Simulation summary

Compound & Space group & Functional & Mean distance from the S site to its 3 nearest neighbours [Å] \\
\hline
ZrTiS4 & P2/m & rVV10 & 2.519 \\
tin titanium sulfide Sn2TiS6 & C2/m & rVV10 & 2.569 \\
PdGeS4 & P2/m & r2SCAN+rVV10 & 2.390 \\
In2S2BrI & Cm & HSE06+D3 & 2.529 \\
TaAsS & P21/c & PBEsol & 2.444 \\